Formula & System & Functional & Remark & log₁₀(p/bar) of the gas at 25 °C & log₁₀(p/bar) of the gas at 100 °C & log₁₀(p/bar) of the gas at 400 °C \\
\hline
added argon atom in amorphous Ta$_4$N$_5$ & mean over cells, most stable site half filled in equilibrium with ideal Ar gas & PBEsol on rescaled r2SCAN geometries & not checked against measurements; a most stable site has a host atom moved to another place, and a lower one may have been missed; a cell of the glass isn't fully settled; a learned potential made the glass & 49.4 & 40.8 & 25.6 \\
added oxygen atom in amorphous Hf$_{41}$Si$_{11}$N$_{48}$ & cell-averaged, most favourable site 50 % filled, coexisting with ideal triplet O$_2$ gas & RPBE on rescaled r2SCAN geometries & not checked against measurements; a most stable site has a host atom moved to another place, and a lower one may have been missed; a learned potential made the glass & -143.2 & -112.5 & -58.3 \\
an extra F atom in amorphous Ir45Ta55 & mean over cells, most stable site half filled in equilibrium with ideal F2 gas & RPBE on rescaled r2SCAN geometries & not checked against measurements; a site's energy may be too low, if the glass itself settled; a most stable site has a host atom moved to another place, and a lower one may have been missed; the search's rougher settings may have chosen the wrong site or path; a learned potential made the glass & -65.1 & -50.2 & -24.0 \\